| crystal | system | functional | remark | harmonic vibrational wavenumber ν̃ [cm⁻¹] |
|---|---|---|---|---|
| SiO2(101) (α-cristobalite, 4.9 single silanols/nm²) | band of the antisymmetric N-C stretch of CH3 bonded to N (mixed with the rock of CH3 bonded to N; the higher in wavenumber of 2 such; one mode per cell) at the reacting site after the step O-HfCl3* + Me2NNH2 → O-HfCl2(NHNMe2)* + HCl (earlier: HfCl4 binds at O-H and loses Cl as HCl), supercell cross-section 1.6 nm² | DFT-PBEsol | such values missed their lab check in r2SCAN+rVV10; the product may have lower forms | 1193 |